{"formula": "gallium at the coincidence-lattice interface between Mo(110) and bcc Ta(110)", "case": "1 solute per 0.63 nm², 9:8 surface unit cell match, twist angle 19.5°, Ta strain 1.1% and 1.1%", "xc": "RPBE", "remark": "the same calculation in r2SCAN missed its lab check; an idealized interface, with no sites tried inside the Ta; an atom of the conductor has entered the other material", "Rice-Wang change in cleavage work per impurity atom (negative when embrittling), impurity left on the Ta side of the cleaved interface [eV]": -1.08}